Simulation summary

| Crystal | Space group | Functional | Result | expt. |
|---|---|---|---|---|
| β-Ge3N4 | P63/m | r2SCAN | E_form -0.16 eV atom⁻¹ | Ge3N4 (phase not stated): formation enthalpy = -61.9 kJ/mol (298 K) |
| SrHg3Pb | I4mm | r2SCAN | net spin moment 0.00 μB/atom | - |